With r2SCAN+D3(BJ)-ATM, we obtain for tetragonal Nb5Si3 in #140 a density of states N(E) averaged over approximately E_F ± 0.4 eV of 0.391 states/eV per atom.
Calculations on Ni4Re in I4/m with PBEsol yield a volume per atom of 11.1 Å3/atom.
Calculations on tetragonal Pt2PdTa3 in #123 with PBEsol yield a volume per atom of 15.8 Å3/atom.
With PBEsol, we obtain for rhombohedral KBrF6 in #166 a directionally averaged hole effective mass (harmonic mean) of 2.792 m₀.